Calculated properties

1. TaFe2Ni [P4/mmm]: r²SCAN R(450 nm) 58 %, R(550 nm) 60 %, R(633 nm) 55 %, R(650 nm) 55 %
2. Pd<sub>7</sub>Cu<sub>2</sub>Zn<sub>2</sub> intermetallic [No. 12]: r²SCAN R(450 nm) 56 %, R(550 nm) 60 %, R(633 nm) 61 %, R(650 nm) 61 %
3. La<sub>3</sub>Ni<sub>2</sub>As<sub>2</sub>N<sub>3</sub> [No. 139]: r²SCAN R(450 nm) 32 %, R(550 nm) 31 %, R(633 nm) 31 %, R(650 nm) 30 %
4. Ru<sub>2</sub>Rh<sub>2</sub>Pt intermetallic [No. 164]: r²SCAN R(450 nm) 75 %, R(550 nm) 73 %, R(633 nm) 76 %, R(650 nm) 76 %
5. NiZn<sub>5</sub> intermetallic [No. 189]: r²SCAN R(450 nm) 67 %, R(550 nm) 54 %, R(633 nm) 44 %, R(650 nm) 47 %
6. PdSe2 [Pa-3]: r²SCAN R(450 nm) 47 %, R(550 nm) 42 %, R(633 nm) 39 %, R(650 nm) 40 %
7. cobalt silicide (CoSi<sub>2</sub>) [No. 64]: r²SCAN R(450 nm) 37 %, R(550 nm) 35 %, R(633 nm) 37 %, R(650 nm) 37 %
8. Y<sub>3</sub>Pd<sub>7</sub>Ag<sub>2</sub> intermetallic [No. 166]: r²SCAN R(450 nm) 59 %, R(550 nm) 59 %, R(633 nm) 60 %, R(650 nm) 60 %
9. cesium niobium sulfide (CsNb<sub>6</sub>S<sub>8</sub>) [No. 147]: r²SCAN R(450 nm) 41 %, R(550 nm) 43 %, R(633 nm) 40 %, R(650 nm) 41 %
10. Sr2AuGa3Ge4 [P-4m2]: r²SCAN R(450 nm) 55 %, R(550 nm) 55 %, R(633 nm) 55 %, R(650 nm) 55 %
11. HfTaGa intermetallic [No. 46]: r²SCAN R(450 nm) 51 %, R(550 nm) 48 %, R(633 nm) 51 %, R(650 nm) 51 %
12. V4AuInC2 [P-6m2]: r²SCAN R(450 nm) 54 %, R(550 nm) 56 %, R(633 nm) 60 %, R(650 nm) 60 %